Calculated properties

Ni4SnAs3 (space group P-6m2) by DFT (r2SCAN) → ρ_calc 8.12 g cm⁻³, decomposition energy (negative if stable) 31 meV per atom, energy of cohesion 4.07 eV per atom, N(E_F) 0.44 per eV per atom
TiSi₂ (010) [Cmcm]/TbN (100) by r2SCAN+rVV10 (remark: this method failed a lab check: work of separation) → ideal work of separation 3.47 J m-2
WN (10-12)/Gd₃GaO₆ (110) by r2SCAN+rVV10 (remark: this method failed a lab check: work of separation) → ideal work of separation 2.38 J m-2
CoAl on top of InP (110) by r2SCAN with HSE06 band edges (remark: this method failed a lab check: a barrier's change between two contacts on one III–V crystal; this method failed a lab check: a barrier's change between two nitrides or other such compounds on Si or Ge) → Φ_Bn 0.321 eV, Φ_Bp 1.02 eV
CaCd₂Sb₂ (0001)/Sr₃Ti₂O₇ (001) by r2SCAN+rVV10 → ideal work of separation 0.869 J m-2, minimum distance across the interface d_min 2.28 Å, interfacial dipole energy 2.04 eV
6H SiC(0001)B on P63mc GaN(10-10) by r2SCAN+rVV10 → ideal work of separation 3.07 J m-2, minimum distance across the interface d_min 1.61 Å
Fe (110) deposited on Na₂O (111) by r2SCAN+rVV10 → equilibrium interface separation d_eq 2.86 Å
Fm-3m Pt(111) on P63/mmc Tm(0001) by r2SCAN+rVV10 → ideal work of separation 5.48 J m-2, minimum distance across the interface d_min 2.59 Å, ΔΦ (Pt relative to Tm) 2.32 eV
LaSn₃ (110)/CdTe (110) by r2SCAN+rVV10 → minimum distance across the interface d_min 2.82 Å, interfacial dipole energy -0.880 eV
monolayer HfS₃ stacked on monolayer SnS by r2SCAN+rVV10 → interlayer binding energy 16.9 meV/Å², interface spacing 3.42 Å, interface dipole potential step 0.0474 eV
amorphous HfO2 on GaN by DFT (r2SCAN) (remark: a learned potential made the glass) → gate insulator density ρ_ins 8.91 g cm⁻³, high-frequency dielectric constant of the insulator 4.13
ZrCuGe₂ (102) surface (space group #129) by DFT (r2SCAN) → E_vac − E_F 4.40 eV
Cu (111)/single-layer GeS junction by r2SCAN+rVV10 → unrelaxed interfacial cleavage energy 1.08 J m-2, interfacial separation d_int 2.30 Å, contact work function 4.97 eV, vacuum level (VL) shift due to the added sheet -0.590 eV
I4/mmm Cs2HgO2(001) on Pmc21 AlGaN2(010) [wurtzite (10-10)] by r2SCAN+rVV10 with HSE06 band edges → valence-band edge of Cs₂HgO₂ above that of AlGaN₂ 2.60 eV, conduction-band edge of Cs₂HgO₂ above that of AlGaN₂ 1.62 eV
P4/mbm V3B2(100) on R-3 La4Ti3O12(01-12) by r2SCAN+rVV10 → minimum distance across the interface d_min 1.88 Å, interfacial dipole energy 2.13 eV
YH₂ (111)/CdTe (111)B, lattice match 2 by r2SCAN+rVV10 (remark: this method failed a lab check: work of separation) → ideal work of separation 1.12 J m-2